[rev-vdW-DF2] clean RuAl(110), ordered monolayer of the alcohol C12H26O (R-OH → RO* + ½ H2, R = dodecyl), molecules packed at 3.19 per nm², 2 to a cell (remark: this kind of calculation missed its lab check; r2SCAN+rVV10's magnetism here may be an artefact): molecular layer thickness, taken as the vertical distance from the uncoated surface's top atom to the layer's top atom, H not counted = 10.5 Å
[rev-vdW-DF2] bare Al(111), ordered monolayer of the phosphonic acid C4H11O3P (R-PO(OH)2 → RPO3H* + ½ H2, R = butyl), 3.63 molecules per nm², 1 per cell (remark: this kind of calculation missed its lab check): molecular layer thickness, taken as the vertical distance from the uncoated surface's top atom to the layer's top atom, H not counted = 6.1 Å
[rev-vdW-DF2] bare CoSi2(111), ending in a Si-Co-Si trilayer, ordered monolayer of the carboxylic acid C9H18O2 (R-COOH → RCOO* + ½ H2, R = octyl), 4.1 molecules per nm², 2 per cell (remark: this kind of calculation missed its lab check): molecular layer thickness, taken as the vertical distance from the uncoated surface's top atom to the layer's top atom, H not counted = 10.1 Å
[rev-vdW-DF2] bare tetragonal SrTiO3(001), SrO-ended, ordered monolayer of the alcohol C18H38O (R-OH → RO* + H*, R = octadecyl, H* on a surface anion), molecules packed at 3.3 per nm², 1 to a cell (remark: this kind of calculation missed its lab check): molecular layer thickness, taken as the vertical distance from the uncoated surface's top atom to the layer's top atom, H not counted = 14.9 Å
[rev-vdW-DF2] bare Ta(110) surface, ordered monolayer of the thiol C18H38S (R-SH → RS* + ½ H2, R = octadecyl), molecules packed at 4.35 per nm², 1 to a cell (remark: this kind of calculation missed its lab check): molecular layer thickness, taken as the vertical distance from the uncoated surface's top atom to the layer's top atom, H not counted = 20.4 Å
[rev-vdW-DF2] clean NiAl(110), ordered monolayer of the carboxylic acid C3H6O2 (R-COOH → RCOO* + ½ H2, R = ethyl), molecules packed at 3.46 per nm², 2 to a cell (remark: this kind of calculation missed its lab check): molecular layer thickness, taken as the vertical distance from the uncoated surface's top atom to the layer's top atom, H not counted = 4.5 Å
[rev-vdW-DF2] bare Ru(0001), ordered monolayer of C6H6O (R-OH → RO* + ½ H2, R = phenyl), 3.97 molecules per nm², 2 per cell (remark: this kind of calculation missed its lab check; a ring has leant over, and binds through its carbons): molecular layer thickness, taken as the vertical distance from the uncoated surface's top atom to the layer's top atom, H not counted = 3.7 Å
[rev-vdW-DF2] clean TiN(100), ordered monolayer of the carboxylic acid C12H22O2 (R-COOH → RCOO* + ½ H2, R = undec-10-enyl), molecules packed at 4.48 per nm², 2 to a cell (remark: this kind of calculation missed its lab check): molecular layer thickness, taken as the vertical distance from the uncoated surface's top atom to the layer's top atom, H not counted = 13.8 Å
[rev-vdW-DF2] clean rutile TiO₂(110), ordered monolayer of the carboxylic acid C11H5F17O2 (R-COOH → RCOO* + H*, R = 1H,1H,2H,2H-perfluorodecyl, H* on a surface anion), molecules packed at 2.09 per nm², 2 to a cell (remark: this kind of calculation missed its lab check; sensitive to the slab's thickness): molecular layer thickness, taken as the vertical distance from the uncoated surface's top atom to the layer's top atom, H not counted = 9.2 Å
[rev-vdW-DF2] H/Si(110) (1 ML, on-top sites), ordered monolayer of the alkene C8H8 (Si-H* + R-CH=CH2 → Si-CH2CH2R*, R = phenyl), molecules packed at 3.19 per nm², 2 to a cell (remark: this kind of calculation missed its lab check): molecular layer thickness, taken as the vertical distance from the uncoated surface's top atom to the layer's top atom, H not counted = 6.0 Å
[rev-vdW-DF2] bare Ni(111) surface, ordered monolayer of the carboxylic acid C12H24O3 (R-COOH → RCOO* + ½ H2, R = 11-hydroxyundecyl), molecules packed at 4.81 per nm², 1 to a cell (remark: this kind of calculation missed its lab check): molecular layer thickness, taken as the vertical distance from the uncoated surface's top atom to the layer's top atom, H not counted = 14.9 Å
[rev-vdW-DF2] clean AlN(101̄0), ordered monolayer of the carboxylic acid C8H8O2 (R-COOH → RCOO* + H*, R = benzyl, H* on a surface anion), molecules packed at 2.59 per nm², 2 to a cell (remark: this kind of calculation missed its lab check): molecular layer thickness, taken as the vertical distance from the uncoated surface's top atom to the layer's top atom, H not counted = 4.8 Å
[rev-vdW-DF2] H-terminated diamond(111), with one H on each top C atom, ordered monolayer of the alkene C6H12 (C-H* + R-CH=CH2 → C-CH2CH2R*, R = butyl), molecules packed at 5.21 per nm², 2 to a cell (remark: this kind of calculation missed its lab check): molecular layer thickness, taken as the vertical distance from the uncoated surface's top atom to the layer's top atom, H not counted = 7.9 Å
[rev-vdW-DF2] clean ZrN(100), ordered monolayer of the phosphonic acid C4H11O3P (R-PO(OH)2 → RPO3H* + ½ H2, R = butyl), molecules packed at 4.77 per nm², 1 to a cell (remark: this kind of calculation missed its lab check): molecular layer thickness, taken as the vertical distance from the uncoated surface's top atom to the layer's top atom, H not counted = 7.9 Å
[rev-vdW-DF2] bare GaN(10-10), ordered monolayer of the phosphonic acid C11H26NO3P (R-PO(OH)2 → RPO3H* + H*, R = 11-aminoundecyl, H* on a surface anion), 3.04 molecules per nm², 1 per cell (remark: this kind of calculation missed its lab check; protons moved, so the layer isn't quite the equation's product): molecular layer thickness, taken as the vertical distance from the uncoated surface's top atom to the layer's top atom, H not counted = 11.2 Å
[rev-vdW-DF2] bare Rh(111) surface, ordered monolayer of the alcohol C4H10O (R-OH → RO* + ½ H2, R = butyl), molecules packed at 4.02 per nm², 1 to a cell (remark: this kind of calculation missed its lab check): molecular layer thickness, taken as the vertical distance from the uncoated surface's top atom to the layer's top atom, H not counted = 5.5 Å